compound; space group; method; G [GPa]; Young's modulus E [GPa]
CaLaCrMoO6; Pc; r2SCAN+U; 85; 220